Computed values

r2SCAN predicts that a Ga atom (with a share of the trapped electrons; neighbours O at 1.90, 1.91, 2.13 and 2.14 Å; nearest metal Ga at 2.38 Å; 4.44 Å from the defect) at interstitial H (charge -1; as a hydroxyl; nearest metals Ga at 2.3 Å, Ga at 2.4 Å, Ga at 2.6 Å, Ga at 2.7 Å and Zn at 3.1 Å) in amorphous Ga-Zn mixed oxide with a molar Ga-to-Zn ratio of 5:1 (remark: not checked against measurements; a learned potential made the glass; metals trap two of the electrons; without the cell's charged background, about 0.2 eV higher per unit of positive charge; with the core hole its sign may differ) has an initial-state Ga 1s binding energy relative to the average for gallium in the defect-free film of 0.01 eV and an initial-state Ga 1s core-level shift (CLS) from the same atom's binding energy in the pristine structure of -0.61 eV. r2SCAN gives a Ga atom (bonded to 4 O; 3.60 Å from the defect) at an O vacancy (charge 0; the missing O was bonded to 2 Ga and 1 Zn; nearest metals Ga at 1.5 Å, Ga at 1.5 Å, Zn at 2.1 Å, Zn at 3.0 Å and Zn at 3.4 Å) in amorphous Ga-Zn oxide (Ga:Zn = 1:5) (remark: not checked against measurements; a learned potential made the glass; with the core hole its sign may differ) an initial-state Ga 1s binding energy relative to the average for gallium in the defect-free film of 0.05 eV and an initial-state Ga 1s core-level shift (CLS) from the same atom's binding energy in the pristine structure of -0.09 eV.